Calculated properties

We ran DFT-HSE06 on Ga incorporated on the W sublattice (Ga(W)) in 2H-WS2 (space group P6_3/mmc, no. 194) and found that its minimum Ga–S interatomic distance in charge state 0 is 2.43 Å, its Ga off-site displacement, q = 0 is 0.05 Å, its minimum Ga–S interatomic distance in charge state -1 is 2.41 Å, its Ga off-site displacement, q = -1 is 0.03 Å, its minimum Ga–S interatomic distance in charge state -2 is 2.40 Å and its Ga off-site displacement, q = -2 is 0.04 Å.